TaNiGe (space group P63mc) / PET-OMat-S (machine-learned potential) (remark: without LO-TO splitting) / ω_max(Γ): 258 cm^-1
HfPdAgZn (space group F-43m) / rMS-RPBEl / average volume per atom: 16.6 A^3/atom
V2MoCu (space group Fm-3m, no. 225) / DFT-PBEsol / DOS within ~0.2 eV of EF: 1.271 states/eV per atom / G_VRH: 44.08 GPa / aggregate Young's modulus Y (VRH): 123.6 GPa / elastic stiffness constant C11: 240.9 GPa / elastic stiffness constant C12: 195.4 GPa / elastic stiffness constant C44: 68.43 GPa
PdNb2Se6 (space group C2/m) / HISS / calculated band-gap energy: 0.00 eV
YMo2Si2C (space group P4/mmm) / SevenNet-l3i5 (machine-learned potential) / lowest ω_opt(Γ) (< 0 if imaginary): 95.85 cm^-1
K2AlGaS4 (space group C2, no. 5) / PET-OMAD-S (machine-learned potential) / heat of formation: -1.16 eV/atom
ScTlGeF6 (space group P312) / DFT (LDA) / hole effective mass mh* harmonically averaged over directions: 2.103 m_0
InRu2Al3 (space group P4/mmm, no. 123) / DFT-PBEsol / DOS within ~0.2 eV of EF: 0.315 states/eV per atom
BeCd3SeTe3 (space group Pmm2, no. 25) / DFT (LDA) / heat of formation: -0.37 eV/atom
FeV (space group Pm-3m) / rSCAN (remark: doubtful) / total magnetic moment per atom: 0.39 μB per atom; vs experimental value: saturation moment per atom 0.49 μB (CuZn type, 0 K, ordered state)
Zn2GeO4 (space group Imma, no. 74) / SevenNet-l3i5+D3(BJ) (machine-learned potential) / heat of formation: -1.58 eV/atom
In2PbGeTe2 (space group Cm, no. 8), +1% (001) biaxial strain / DFT (LDA) / ΔE vs. the undeformed cell: 1.593 meV per atom / average in-plane normal stress (+ tensile, − compressive): 0.717 GPa